First-principles data

## NaTlO2 [I41/amd]
r2SCAN results
volume: 13.4 Å³ per atom